Simulation summary

[WC] orthorhombic AsCoPdSb (Pmm2), +1.2% biaxial strain in the (001) plane: calculated band gap = 0.00 eV
[HSE06 hybrid DFT] tetragonal O₃PbZr (P4mm): calculated band gap = 3.20 eV